First-principles data

orthorhombic InO(OH) (indium oxyhydroxide) (space group Pmn2_1, orthorhombic); DD-r²SCANH with spin-orbit coupling; offset of the lowest direct gap above the band gap computed with DD-r²SCANH: 0.00 eV
trigonal AlAsO4 (aluminum arsenate) (space group P3_121, trigonal); DD-r²SCANH with spin-orbit coupling; offset of the lowest direct gap above the band gap computed with DD-r²SCANH: 0.08 eV
orthorhombic BaICl (barium chloroiodide) (space group Pnma, orthorhombic); DD-r²SCANH with spin-orbit coupling; offset of the lowest direct gap above the band gap computed with DD-r²SCANH: 0.00 eV
wurtzite-derived zinc silicon nitride; DD-r²SCANH with spin-orbit coupling; offset of the lowest direct gap above the band gap computed with DD-r²SCANH: 0.31 eV
cubic Tl2TeCl6 (space group Fm-3m, cubic); DD-r²SCANH with spin-orbit coupling; offset of the lowest direct gap above the band gap computed with DD-r²SCANH: 0.27 eV
Sr2ZnO2Cl2 (space group I4/mmm); DD-r²SCANH with spin-orbit coupling; offset of the lowest direct gap above the band gap computed with DD-r²SCANH: 1.64 eV
orthorhombic RbNbS3 (space group Cmc2_1, orthorhombic); DD-r²SCANH with spin-orbit coupling; offset of the lowest direct gap above the band gap computed with DD-r²SCANH: 0.00 eV
trigonal PbAs2O6 (space group P-31m, trigonal); DD-r²SCANH with spin-orbit coupling; offset of the lowest direct gap above the band gap computed with DD-r²SCANH: 0.37 eV
monoclinic Sr2LaTaO6 (space group P2_1/c, monoclinic); DD-r²SCANH with spin-orbit coupling; offset of the lowest direct gap above the band gap computed with DD-r²SCANH: 0.15 eV
hexagonal Tl3VO4 (thallium(I) orthovanadate) (space group P6_3, hexagonal); DD-r²SCANH with spin-orbit coupling; offset of the lowest direct gap above the band gap computed with DD-r²SCANH: 0.38 eV
rock salt potassium iodide; DD-r²SCANH with spin-orbit coupling; offset of the lowest direct gap above the band gap computed with DD-r²SCANH: 0.00 eV
trigonal BaMg2N2 (space group P-3m1, trigonal); DD-r²SCANH with spin-orbit coupling; offset of the lowest direct gap above the band gap computed with DD-r²SCANH: 0.33 eV
trigonal Li3H2F (space group P-3m1, trigonal); DD-r²SCANH; offset of the lowest direct gap above the band gap computed with DD-r²SCANH: 0.01 eV
cubic Ca3BiBr3 (space group Pm-3m, cubic); DD-r²SCANH with spin-orbit coupling; offset of the lowest direct gap above the band gap computed with DD-r²SCANH: 0.00 eV
HgIn2Se2 (space group P-6m2); DD-r²SCANH with spin-orbit coupling; offset of the lowest direct gap above the band gap computed with DD-r²SCANH: 0.00 eV
orthorhombic TlCl (thallium chloride) (space group Cmcm, orthorhombic); DD-r²SCANH with spin-orbit coupling; offset of the lowest direct gap above the band gap computed with DD-r²SCANH: 0.11 eV
orthorhombic NbI2Cl3 (space group Pmn2_1, orthorhombic); DD-r²SCANH with spin-orbit coupling; offset of the lowest direct gap above the band gap computed with DD-r²SCANH: 0.01 eV
orthorhombic K2NiP2 (space group Cmcm, orthorhombic); DD-r²SCANH; offset of the lowest direct gap above the band gap computed with DD-r²SCANH: 0.06 eV
monoclinic SrAl4O7 (strontium dialuminate) (space group C2/c, monoclinic); DD-r²SCANH with spin-orbit coupling; offset of the lowest direct gap above the band gap computed with DD-r²SCANH: 0.00 eV
KLaTiO4 (space group P4/nmm); DD-r²SCANH with spin-orbit coupling; offset of the lowest direct gap above the band gap computed with DD-r²SCANH: 0.11 eV
monoclinic CsSb2F7 (space group C2, monoclinic); DD-r²SCANH with spin-orbit coupling; offset of the lowest direct gap above the band gap computed with DD-r²SCANH: 0.36 eV
LiBO2 (space group I-42d); DD-r²SCANH; offset of the lowest direct gap above the band gap computed with DD-r²SCANH: 0.03 eV
triclinic Li2TaSbO6 (space group P-1, triclinic); DD-r²SCANH with spin-orbit coupling; offset of the lowest direct gap above the band gap computed with DD-r²SCANH: 0.13 eV
Be2PI (space group Pna21); DD-r²SCANH with spin-orbit coupling; offset of the lowest direct gap above the band gap computed with DD-r²SCANH: 0.00 eV
orthorhombic BaCaZr2O6 (space group Imm2, orthorhombic); DD-r²SCANH with spin-orbit coupling; offset of the lowest direct gap above the band gap computed with DD-r²SCANH: 0.05 eV
cubic LiRhO2 (space group Fd-3m, cubic); DD-r²SCANH with spin-orbit coupling; offset of the lowest direct gap above the band gap computed with DD-r²SCANH: 0.00 eV
cubic Sr2AlVO6 (space group Fm-3m, cubic); DD-r²SCANH with spin-orbit coupling; offset of the lowest direct gap above the band gap computed with DD-r²SCANH: 0.11 eV
ZrGeO4 (space group I41/a); DD-r²SCANH with spin-orbit coupling; offset of the lowest direct gap above the band gap computed with DD-r²SCANH: 0.17 eV
monoclinic LiN3 (lithium azide) (space group C2/m, monoclinic); DD-r²SCANH; offset of the lowest direct gap above the band gap computed with DD-r²SCANH: 0.52 eV
rhombohedral ordered TlI0.5Cl0.5 (space group R-3m, rhombohedral); DD-r²SCANH with spin-orbit coupling; offset of the lowest direct gap above the band gap computed with DD-r²SCANH: 0.00 eV
NaNbS3 (space group R3c); DD-r²SCANH with spin-orbit coupling; offset of the lowest direct gap above the band gap computed with DD-r²SCANH: 0.19 eV
hexagonal KSnAs (space group P6_3mc, hexagonal); DD-r²SCANH with spin-orbit coupling; offset of the lowest direct gap above the band gap computed with DD-r²SCANH: 0.00 eV